Computed values

HSE06+D3 gives C5FeO5 (space group C2/c) (at 1 GPa) (remark: doubtful) a hole effective mass m_h* harmonically averaged over directions of 5.731 mₑ.